Simulation summary

| crystal | space group | system | theory | result |
|---|---|---|---|---|
| orthorhombic silicon disulfide | - | biaxial ε_∥ = +2.4%, (100) plane | PBE+D3(BJ) | shear modulus (Hill average) 7.50 GPa; Young's modulus (Hill average) 19.32 GPa; energy relative to the unstrained cell 5.601 meV/atom; mean in-plane stress, positive in tension 1.684 GPa; Poisson's ratio (Hill average) 0.288 |
| YNi2Si2 | I4/mmm | - | PET-OMAD-S (machine-learned potential) | shear modulus (Hill average) 68.05 GPa; Young's modulus (Hill average) 175.3 GPa; elastic constant C11 230.6 GPa; elastic constant C12 67.64 GPa; elastic constant C13 107.1 GPa; elastic constant C33 216.8 GPa |